HSE06-D3(BJ)//r2SCAN+rVV10 gives the etch step (*O)2(*S)SiF + HCl(g) → (*O)(*S)SiClF + *OH (HCl breaking the Si-O back bond; S in place of one of the site's O neighbours) on α-cristobalite SiO2(101) with 4.9 single silanols per nm² (1.63 nm² cell) (remark: r2SCAN+rVV10 missed its lab check on barriers) an activation energy from the adsorbed state of 1.48 eV, an energy of the TS referenced to the separated reactants of 1.13 eV and a reverse activation barrier, E_a,rev of 0.35 eV.
rev-vdW-DF2//r2SCAN+rVV10 gives the reaction H2 → H* + H* (dissociative adsorption) on clean molybdenum (110) surface (1.12 nm² cell) (remark: r2SCAN+rVV10 missed its lab check on barriers) an activation energy from the adsorbed state of 0.06 eV, an apparent barrier referenced to separated reactants of -0.34 eV and a barrier for the reverse reaction of 1.07 eV.